Crystal, Symmetry, Case, Method, Remark, Principal ²⁹Si hyperfine value (smallest in size) [MHz], Principal ²⁹Si hyperfine value (middle in size) [MHz], Principal ²⁹Si hyperfine value (largest in size) [MHz]
4H-SiC, P63mc, "Al on Si's site next to interstitial H, 4H polytype, charge -1, spin 1/2, on the quasi-cubic site of Si, about Cs symmetry, nucleus: Si with 4 C at 1.88 to 1.89 Å, 3.98 Å from the atom with the most spin", HSE06 hybrid DFT, this charge is never the stable one; the isotropic part lacks core polarization, -27.3, -27.5, -36.2
alpha-quartz SiO2, P3221, "As on Si's site next to a vacancy of Si, charge 0, spin 1/2, about C1 symmetry, nucleus: Si with 4 O at 1.60 to 1.69 Å, 2.44 Å from the atom with the most spin", HSE06 hybrid DFT, the isotropic part lacks core polarization, 8.31, 9.52, 11.1
zinc-blende Si0.5Ge0.5, -, "Fe_{i}, an ordered alloy, charge 0, spin 1, about Td symmetry, nucleus: Si with 4 Ge at 2.40 to 2.42 Å and 1 Fe at 2.42 Å, 2.42 Å from the atom with the most spin, mean of 4 alike", HSE06 hybrid DFT, the isotropic part lacks core polarization, 1.77, 1.77, 7.48
Si, -, "Al_{Si}-B_{Si} complex, charge -1, spin 1/2, about C3v symmetry, nucleus: Si with 1 B at 2.04 Å and 3 Si at 2.39 to 2.40 Å, 2.04 Å from the atom with the most spin, mean of 3 alike", HSE06 hybrid DFT, "probably depends on the cell's size; rough, as it's sensitive to the k-mesh; the isotropic part lacks core polarization", 8.76, 13.3, 14.3
β-Si3N4, P63/m, "Pt_{Si}, charge -1, spin 1/2, about C1 symmetry, nucleus: Si with 4 N at 1.66 to 1.75 Å, 3.18 Å from the atom with the most spin, mean of 2 alike", HSE06 hybrid DFT, the isotropic part lacks core polarization, 7.64, 10.6, 11.5
Si2N2O, Cmc21, "V_{Si}-H_{i} complex, charge -2, spin 1/2, about C1 symmetry, nucleus: Si with 3 N at 1.63 to 1.77 Å and 1 O at 1.67 Å, 4.58 Å from the atom with the most spin", HSE06 hybrid DFT, the isotropic part lacks core polarization, -5.95, -6.11, -8.57